DFT results

With SevenNet-0 (machine-learned potential), we obtain for Bi2S3 in R-3c (+1.6% uniaxial strain along [0001]) a lowest optical phonon frequency at Γ (imaginary shown as negative) of 19.50 1/cm.

Calculations on InCuSb2 in #65 with DFT-PBEsol yield a bulk modulus of 54 GPa.

Calculations on Sc4TiVNi6 in C2/m (at 5 GPa) with DFT-PBEsol (remark: without LO-TO splitting) yield a highest-frequency Γ mode without LO–TO splitting of 292 1/cm.

Calculations on AuBS2 in #122 with SevenNet-0+D3(BJ) (machine-learned potential) yield a cell volume per atom of 15.4 Å^3/atom.

Calculations on V5Al in #65 with DFT-PBEsol (remark: without LO-TO splitting) yield a highest-frequency Γ mode without LO–TO splitting of 390 1/cm.

With hybrid DFT (HSE06), we obtain for LiCaRuGa3 in R3m a cell volume per atom of 17.6 Å^3/atom.

With MACE-MPA-0 (machine-learned potential), we obtain for C15 YIr2 (remark: without LO-TO splitting) a highest-frequency Γ mode without LO–TO splitting of 219 1/cm.

Calculations on Pd2Cd5Au in #65 with hybrid DFT (HSE06) (remark: without LO-TO splitting) yield a highest-frequency Γ mode without LO–TO splitting of 166 1/cm.